First-principles data

We ran r2SCAN+rVV10 on initially bare Rh(111), after adsorbing 12.1 S per nm² (0.75 nm² cell) (remark: a rebuilt layer, which a real surface needn't reach; r2SCAN+rVV10's magnetism here may be an artefact) and found that its mean Bader charge before the modification (lifted surface Rh bonded to 4 S of the added atoms) is -0.05 e, its mean Bader charge after the modification (lifted surface Rh bonded to 4 S of the added atoms) is 0.36 e, its mean length of the intact back bonds to Rh before the modification (lifted surface Rh bonded to 4 S of the added atoms) is 2.679 Å and its mean length of the intact back bonds to Rh after the modification (lifted surface Rh bonded to 4 S of the added atoms) is 2.967 Å. We ran r2SCAN meta-GGA on the Sr_Hf–V_O complex in ferroelectric orthorhombic HfO2 (charge-state-specific ground-state geometry) (remark: the supercell may bias an open shell's anisotropy; not checked against measurements) and found that its lowest principal value of the elastic dipole (positive if it expands the crystal) (charge -1, Fermi level at the valence band top) is 10.0 eV, its middle principal value of the elastic dipole (positive if it expands the crystal) (charge -1, Fermi level at the valence band top) is 13.4 eV and its highest principal value of the elastic dipole (positive if it expands the crystal) (charge -1, Fermi level at the valence band top) is 16.0 eV. When a C_Al center in wurtzite AlN (spin magnetic moments of 0 and 1 μB in charge states +1 and 0, respectively) is calculated with HISS (remark: from an extrapolated curve; such values missed their lab check), the relaxation energy (charge 0, from the geometry of charge +1) is 3.09 eV. We ran RPBE//rev-vdW-DF2 on the reaction (CH3)2NNH2* → N(CH3)2* + NH2* on Ru(0001) precovered with 2.5 acac per nm² (1.59 nm² cell, acac: acetylacetonate) (remark: any barrier to entering the layer is left out) and found that its energy of the transition state relative to the gas-phase reactant is 0.51 eV. When interstitial-type H defect near the interface of an orthorhombic Hf0.5Zr0.5O2(100) layer on non-crystalline Al2O3 (interface 2, 0.2 Å deep in orthorhombic Hf0.5Zr0.5O2, binds 1 O when in charge state +1 and 1 Al when in charge state -1) is calculated with HSE06 hybrid DFT (remark: one site in one model; a metastable level; the H stays a proton, with its electrons on the stack's own atoms; this method missed its lab check; includes rebonding), the vertical level above valence band of orthorhombic Hf0.5Zr0.5O2 (charge 0 to +1) is 3.34 eV, the relaxation energy after the vertical transition (charge 0 to +1) is 1.71 eV and the mass-weighted displacement ΔQ between the charge states (+1/0) is 8.9 amu^½ Å. When single-layer AlInS2Se with the α-In2Se3 structure, layer sequence S–Al–Se–In–S from the bottom (relaxed from a polar start, tetrahedral metal below and octahedral metal above) is calculated with PBEsol with spin-orbit coupling (remark: not checked against measurements; another form is lower than the polar one), the calculated band gap is 0.93 eV. We ran rev-vdW-DF2 on the sublimation Al2(C4H11OSi)2(CH2SiMe3)4(s) → Al2(C4H11OSi)2(CH2SiMe3)4(g) (C4H11OSi has SMILES C[Si](C)(C)C[O-], CH2SiMe3 has SMILES C[Si](C)(C)[CH2-]) (hypothetical molecular crystal, P-1, primitive cell containing 2 f.u., structure prototype: the Ga analog) (remark: this method missed its lab check on differences between like compounds; probably too high, as the crystal has no thermal expansion or disorder) and found that its sublimation entropy at 298 K and 1 bar is 297 J/(mol K). When bis(cyclopentadienyl)magnesium adsorbed on a bare Al(111) slab (adsorbed as the whole molecule, 0.91 per square nanometre) is calculated with vdW-DF2 (remark: the same calculation in r2SCAN+rVV10 missed its lab check), the adsorption energy (negative if bound) is -0.47 eV.